Calculated properties

OH-terminated amorphous SiO₂ (4.1 OH nm⁻²), reaction Ru(tmm)(CO)3 → Ru(tmm)(CO)2* + CO (Ru(tmm)(CO)3 = tricarbonyl(trimethylenemethane)ruthenium) at a full inhibitor layer of butyltrihydroxysilane (bound by Si(nBu)(OH)3 + H* → SiC4H11O2* + H2O; 2.8 per nm²), supercell area 1.45 nm², p_gas = 10 Pa by transition-state theory on r²SCAN+rVV10 (remark: not checked against measurements; from a constrained structure, not a true saddle; one patch of a glass that a learned potential made; the final products' energy is unknown; the slab has a lower form; with estimated vibrations) → log10(net TOF / s⁻¹) at 150 °C, without competing reactions -32.7, log10(net TOF / s⁻¹) at 250 °C, without competing reactions -26.8, log10(net TOF / s⁻¹) at 350 °C, without competing reactions -22.7
amorphous Si₃N₄, surface groups: 4.3 NH₂/nm² + 4.3 NH/nm², reaction [C6H5O]* + MoO2Cl2 → Cl* + [C6H5O]MoO2Cl at a full inhibitor layer of phenol (bound by phenol → C6H5O* + H*; 1.7 per nm²), less one molecule per cell,, supercell area 1.16 nm², p_gas = 10 Pa by transition-state theory on HSE06-D3(BJ)//r²SCAN+rVV10 (remark: not checked against measurements; its edge-sharing tetrahedra may be unusually reactive; one patch of a glass that a learned potential made; the slab has a lower form; with estimated vibrations) → log10(net TOF / s⁻¹) at 250 °C, without competing reactions -8.1, log10(net TOF / s⁻¹) at 400 °C, without competing reactions -5.5, log10(net TOF / s⁻¹) at 550 °C, without competing reactions -4.7
bare Ru(0001) surface, reaction Ru(tmm)(CO)3 → C7H5O3Ru* + H* (by C-H scission; Ru(tmm)(CO)3 = tricarbonyl(trimethylenemethane)ruthenium) at a full inhibitor layer of trimethylamine (bound by NMe3 → C3H8N* + ½ H2; 3.2 per nm²), less one molecule per cell,, supercell area 1.57 nm², p_gas = 10 Pa by transition-state theory on optB88-vdW//r²SCAN+rVV10 (remark: not checked against measurements; from a constrained structure, not a true saddle; other bonds change too; the rate leaves out the wait in a deeper state, so may be far too fast; the top may be a constrained point on the way into the layer; with estimated vibrations) → log10(net TOF / s⁻¹) at 150 °C, without competing reactions 4.2, log10(net TOF / s⁻¹) at 250 °C, without competing reactions 4.0, log10(net TOF / s⁻¹) at 350 °C, without competing reactions 3.5
OH-terminated amorphous Al₂O₃ (7.2 OH nm⁻²), reaction Mo(CO)6 → Mo(CO)5* + CO at a full inhibitor layer of acetic acid (bound by AcOH + OH* → C2H3O2* + H2O; 5.4 per nm²), supercell area 1.11 nm², p_gas = 10 Pa by transition-state theory on r²SCAN+rVV10 (remark: not checked against measurements; a surface atom is drawn up, over an unknown barrier; an unconfirmed saddle; one patch of a glass that a learned potential made; the reference layer relaxed to a lower form; the slab has a lower form; with estimated vibrations) → log10(net TOF / s⁻¹) at 150 °C, without competing reactions -24.7, log10(net TOF / s⁻¹) at 250 °C, without competing reactions -19.9, log10(net TOF / s⁻¹) at 350 °C, without competing reactions -16.6
bare W(110) surface, reaction [C2H5S]* + HfCp(NMe2)3 → NMe2* + [C2H5S]Hf(C5H5)(NMe2)2 (HfCp(NMe2)3 = (cyclopentadienyl)tris(dimethylamido)hafnium) at a full inhibitor layer of ethanethiol (bound by EtSH → C2H5S* + ½ H2; 6.1 per nm²), less one molecule per cell,, supercell area 1.48 nm², p_gas = 10 Pa by transition-state theory on rev-vdW-DF2//r²SCAN+rVV10 (remark: not checked against measurements; from a constrained structure, not a true saddle; the final products' energy is unknown; with estimated vibrations) → log10(net TOF / s⁻¹) at 150 °C, without competing reactions -29.9, log10(net TOF / s⁻¹) at 250 °C, without competing reactions -25.6, log10(net TOF / s⁻¹) at 350 °C, without competing reactions -22.6
OH-terminated amorphous HfO₂ (6.7 OH nm⁻²), reaction O-H* + HfCl4 → O-HfCl3* + HCl at a full inhibitor layer of acetylacetone (enol) (bound by Hacac + OH* → C5H7O2* + H2O; 3.3 per nm²), supercell area 1.19 nm², p_gas = 10 Pa by transition-state theory on HSE06-D3(BJ)//r²SCAN+rVV10 (remark: not checked against measurements; from a constrained structure, not a true saddle; one patch of a glass that a learned potential made; the top may be a constrained point on the way into the layer; with estimated vibrations) → log10(net TOF / s⁻¹) at 150 °C, without competing reactions -0.6, log10(net TOF / s⁻¹) at 250 °C, without competing reactions -0.8, log10(net TOF / s⁻¹) at 350 °C, without competing reactions -0.9